Calculated properties

We ran r²SCAN on RuY2Zn2 (Immm) and found that its Y 4d electron count per atom (filled states) is 2.3, its occupied Y 4d band centre relative to EF is -1.82 eV, its Ru 4d electron count per atom (filled states) is 7.7, its occupied Ru 4d band centre relative to EF is -1.72 eV, its Zn 3d electron count per atom (filled states) is 9.9 and its occupied Zn 3d band centre relative to EF is -7.32 eV.